{"compound": "SrCaAg2P2", "space_group": "P-3m1, no. 164", "method": "r2SCAN+rVV10, averaged at 300 K", "average effective mass of holes [m0]": 0.181}
{"compound": "AgI", "space_group": "Cmcm, no. 63", "method": "r2SCAN, averaged at 300 K", "average effective mass of holes [m0]": 0.50}
{"compound": "LiCrSn2Se6", "space_group": "C2/m, no. 12", "method": "r2SCAN+rVV10, averaged at 300 K", "average effective mass of holes [m0]": 0.91}
{"compound": "orthorhombic LaTaO4", "method": "a calculation of effective masses (r2SCAN on HSE06's structure, without spin-orbit coupling)", "average effective mass of holes [m0]": 3.59, "DOS effective mass of electrons mde [m0]": 3.35, "m*e along the lightest axis [m0]": 0.89, "largest principal value of the conduction-band effective mass tensor [m0]": 2.87, "vertical energy gap from the conduction band edge to the next band up [eV]": 0.14, "density of states effective mass of holes mdh [m0]": 10.14}
{"compound": "Ac2O2Te", "space_group": "Amm2", "method": "r2SCAN+rVV10, averaged at 300 K", "average effective mass of holes [m0]": 0.69}
{"compound": "3R-ZrCl2", "method": "a calculation of effective masses (r2SCAN on HSE06+D3's structure, without spin-orbit coupling)", "average effective mass of holes [m0]": 0.68, "DOS effective mass of electrons mde [m0]": 2.52, "m*e along the lightest axis [m0]": 0.75, "largest principal value of the conduction-band effective mass tensor [m0]": 0.85, "vertical energy gap from the conduction band edge to the next band up [eV]": 1.17, "density of states effective mass of holes mdh [m0]": 3.30}
{"compound": "CaLa2S4", "space_group": "I-42d, no. 122", "method": "r2SCAN, averaged at 300 K", "average effective mass of holes [m0]": 1.00}
{"compound": "SrGa2SnO6", "space_group": "C2/m", "method": "a calculation of effective masses (r2SCAN on HSE06's structure, without spin-orbit coupling)", "average effective mass of holes [m0]": 4.61, "DOS effective mass of electrons mde [m0]": 0.37, "m*e along the lightest axis [m0]": 0.33, "largest principal value of the conduction-band effective mass tensor [m0]": 0.46, "vertical energy gap from the conduction band edge to the next band up [eV]": 3.40, "density of states effective mass of holes mdh [m0]": 13.44}
{"compound": "Rb2TiO3", "space_group": "Cmcm", "method": "r2SCAN, averaged at 300 K", "average effective mass of holes [m0]": 23.80}
{"compound": "LuSI", "space_group": "Pmmn, no. 59", "method": "r2SCAN, averaged at 300 K", "average effective mass of holes [m0]": 0.56}
{"compound": "CaHgO2", "space_group": "R-3m, no. 166", "method": "r2SCAN, averaged at 300 K", "average effective mass of holes [m0]": 1.54}
{"compound": "Ag3PSe4", "space_group": "Pmn21", "method": "r2SCAN, averaged at 300 K", "average effective mass of holes [m0]": 1.14}
{"compound": "LiAsTe2", "space_group": "Cc", "method": "r2SCAN, averaged at 300 K", "average effective mass of holes [m0]": 0.73}
{"compound": "ordered ZnSe0.5S0.5", "space_group": "P-4m2, no. 115", "method": "a calculation of effective masses (r2SCAN on HSE06's structure, without spin-orbit coupling)", "average effective mass of holes [m0]": 0.68, "DOS effective mass of electrons mde [m0]": 0.16, "m*e along the lightest axis [m0]": 0.17, "largest principal value of the conduction-band effective mass tensor [m0]": 0.17, "vertical energy gap from the conduction band edge to the next band up [eV]": 1.46, "density of states effective mass of holes mdh [m0]": 1.56}
{"compound": "Zn2Al3Sb3Se2", "space_group": "R3m, no. 160", "method": "a calculation of effective masses (r2SCAN on HSE06's structure, without spin-orbit coupling)", "average effective mass of holes [m0]": 0.62, "DOS effective mass of electrons mde [m0]": 0.16, "m*e along the lightest axis [m0]": 0.16, "largest principal value of the conduction-band effective mass tensor [m0]": 0.18, "vertical energy gap from the conduction band edge to the next band up [eV]": 0.68, "density of states effective mass of holes mdh [m0]": 1.49}
{"compound": "Sr3GeS4", "space_group": "R3m, no. 160", "method": "r2SCAN, averaged at 300 K", "average effective mass of holes [m0]": 0.45}
{"compound": "CuAsTe2", "space_group": "P63mc", "method": "PBE, averaged at 300 K", "average effective mass of holes [m0]": 0.72}
{"compound": "Li2BiCuI6", "space_group": "R3", "method": "r2SCAN+D4, averaged at 300 K", "average effective mass of holes [m0]": 2.19}
{"compound": "CaAl2Si2-type BaCd2As2", "space_group": "P-3m1", "method": "r2SCAN+rVV10, averaged at 300 K", "average effective mass of holes [m0]": 0.36}
{"compound": "Li2Be2SiTe5", "space_group": "C2", "method": "r2SCAN, averaged at 300 K", "average effective mass of holes [m0]": 0.52}
{"compound": "HgW2S4", "space_group": "P-6m2, no. 187", "method": "r2SCAN+rVV10, averaged at 300 K", "average effective mass of holes [m0]": 0.73}
{"compound": "TlFeSe2", "space_group": "C2/m, no. 12", "method": "r2SCAN+rVV10, averaged at 300 K", "average effective mass of holes [m0]": 1.24}
{"compound": "Ga2SiO5", "space_group": "P-1, no. 2", "method": "r2SCAN, averaged at 300 K", "average effective mass of holes [m0]": 2.89}
{"compound": "CuTe2Br", "space_group": "P21/c", "method": "a calculation of effective masses (r2SCAN on HSE06+D3's structure, without spin-orbit coupling)", "average effective mass of holes [m0]": 1.53, "DOS effective mass of electrons mde [m0]": 1.19, "m*e along the lightest axis [m0]": 0.62, "largest principal value of the conduction-band effective mass tensor [m0]": 2.20, "vertical energy gap from the conduction band edge to the next band up [eV]": 0.83, "density of states effective mass of holes mdh [m0]": 5.12}
{"compound": "Ac2PtO2", "space_group": "I4/mmm, no. 139", "method": "a calculation of effective masses (r2SCAN on HSE06's structure, without spin-orbit coupling)", "average effective mass of holes [m0]": 0.95, "DOS effective mass of electrons mde [m0]": 0.73, "m*e along the lightest axis [m0]": 0.41, "largest principal value of the conduction-band effective mass tensor [m0]": 0.90, "vertical energy gap from the conduction band edge to the next band up [eV]": 2.68, "density of states effective mass of holes mdh [m0]": 5.23}
{"compound": "cubic CdO2", "method": "r2SCAN, averaged at 300 K", "average effective mass of holes [m0]": 1.24}
{"compound": "ZnGa2Se4", "space_group": "Pmm2", "method": "r2SCAN, averaged at 300 K", "average effective mass of holes [m0]": 0.77}
{"compound": "Tl2PbZrS4", "space_group": "C2/c, no. 15", "method": "r2SCAN, averaged at 300 K", "average effective mass of holes [m0]": 0.41}
{"compound": "CuPt-ordered In0.5Al0.5P", "method": "r2SCAN+rVV10, averaged at 300 K", "average effective mass of holes [m0]": 0.47}
{"compound": "ScSCl", "space_group": "Pmmn, no. 59", "method": "r2SCAN+rVV10, averaged at 300 K", "average effective mass of holes [m0]": 0.75}
{"compound": "Ca6GeN2Se", "space_group": "Cmmm, no. 65", "method": "r2SCAN, averaged at 300 K", "average effective mass of holes [m0]": 0.32}
{"compound": "Li2Ge4O9", "space_group": "Pca21", "method": "r2SCAN, averaged at 300 K", "average effective mass of holes [m0]": 3.35}